Hf3Ti2In3 [P63/mcm] by HSE06 (remark: doubtful: it includes the strain energy of another functional's geometry) → energy of formation -0.19 eV per atom